crystal  space group  functional  result
NH<sub>4</sub>PO<sub>3</sub>-II  -  r²SCAN+rVV10  hole mass (along b) 9.5 m_e; hole mass (along a) 14 m_e; hole mass (along c) 41 m_e
Mn3WO6  R3  r²SCAN+U  hole mass (in the ab plane) 6.4 m_e; hole mass (along c) 2.2 m_e
monoclinic Rb<sub>3</sub>TlPu<sub>2</sub>Se<sub>6</sub>  C2/m, No. 12  r²SCAN+rVV10  hole mass (at 20° from a) 1.1 m_e; hole mass (along b) 3.2 m_e; hole mass (at 20° from the normal to the ab plane) 6.9 m_e
Li3Mg2F7  Cmc21  r2SCAN  hole mass (along a) 13 m_e; hole mass (along b) 14 m_e; hole mass (along c) 24 m_e
monoclinic Bi<sub>2</sub>MnF<sub>8</sub>  C2/m, No. 12  r²SCAN+U  hole mass (at 33° from [101]) 4.6 m_e; hole mass (at 16° from [10−1]) 18 m_e; hole mass (along b) 18 m_e
orthorhombic LaGdO<sub>3</sub>  Pnma, No. 62  r2SCAN  hole mass (along a) 3.0 m_e; hole mass (along c) 3.4 m_e; hole mass (along b) 5.8 m_e
triclinic C<sub>4</sub>H<sub>14</sub>N<sub>3</sub>O<sub>12</sub>S<sub>2</sub>Tb  P-1, No. 2  r²SCAN+rVV10  hole mass (at 2° from the normal to the bc plane) 4.3 m_e; hole mass (at 3° from b) 11 m_e
orthorhombic C<sub>14</sub>H<sub>6</sub>CuN<sub>7</sub>  C222<sub>1</sub>, No. 20  r²SCAN+rVV10  hole mass (along c) 16 m_e; hole mass (along a) 33 m_e